HSE06+D3(BJ) gives Zr3S2Se2Te2 (P-3m1, trigonal) (P-3m1 chemical order, 17% hetero-pairs) (remark: doubtful: it includes the strain energy of another functional's geometry) an energy relative to the P3m1 order with 33% unlike pairs of 1.524 meV/atom.
PET-MAD-S 1.6 (machine-learned potential) predicts that Ga3PAsSb (P3m1, trigonal) (P3m1 chemical order, 8% hetero-pairs) has an energy relative to the P3m1 order with 33% unlike pairs of 1.910 meV/atom.
DFT (PBEsol) predicts that FeCoRuGe (R3m, rhombohedral) (remark: doubtful) has an energy relative to the P3m1 order with 33% unlike pairs of 0.895 meV/atom.
DFT (r2SCAN) predicts that LiGeBiSe3 (Cm, monoclinic) has an energy relative to the P3m1 order with 33% unlike pairs of 9.779 meV/atom.
GAM gives InAlBAs3 (Pm) (Pm order with 67% unlike pairs) (remark: doubtful: it includes the strain energy of another functional's geometry) an energy relative to the P3m1 order with 33% unlike pairs of -26.79 meV/atom.